Simulation summary

Q: What does r2SCAN give for CuTa₄C₃ in P6₃/mmc?
A: The total magnetic moment per atom is 0.00 μB/atom.

Task: estimate the r2SCAN result for Cu2NbO3 in Pc.
Answer: computed bandgap energy 0.00 eV

Task: estimate the HSE06 result for AgFe4F14 in P21/c.
Answer: E_f -2.39 eV atom⁻¹

Task: estimate the r2SCAN+U result for Ti₃ScO₆ in C2.
Answer: maximum magnetic moment on an individual atom 0.73 μB and spontaneous magnetization 0.00 T

Q: What does r2SCAN give for TiInYO₅ in P4̄m2?
A: The mass per unit volume is 5.65 g/cm³, the signed distance to the hull of all other phases (positive above) is 87 meV per atom and the E_coh is 6.18 eV atom⁻¹.

Task: estimate the r2SCAN result for BeNi₄Mn₂Ba₂SiAs₄ in I4/mmm.
Answer: compression modulus 77 GPa

Q: What does r2SCAN+U give for ZnO₂ in Pa3̄?
A: The total magnetic moment per atom is 0.00 μB/atom.

Q: What does r2SCAN give for Co₂O₃ in Pbcn?
A: The mean atomic volume is 8.2 Å³ per atom.